Simulation summary

Compound, Space group, Functional, Nearest neighbours (Se–I) [Å], Nearest neighbours (K–I) [Å]
K2SeI6, I4/m, r²SCAN+rVV10, 2.82, 3.64